DFT results

Calculations on Ga₄Au₃Ca₂ (space group #64) with r2SCAN meta-GGA yield an orbital-resolved DOS at E_F for Ca 3d (eV⁻¹ per Ca atom) of 0.43, an orbital-resolved DOS at E_F for Au 5d (eV⁻¹ per Au atom) of 0.098, an orbital-resolved DOS at E_F for Ga 4s (eV⁻¹ per Ga atom) of 0.062 and an orbital-resolved DOS at E_F for Ga 4p (eV⁻¹ per Ga atom) of 0.46.